- In3Au3AlAs7 in R3m, No. 160, in the In3Ga3AlAs7 lattice: BEEF-vdW density of states within about 0.4 eV of the Fermi level 0.457 states/eV per atom
- Y2CuAgSn in Pm: hybrid DFT (HSE06) density of states within about 0.4 eV of the Fermi level 0.551 states/eV per atom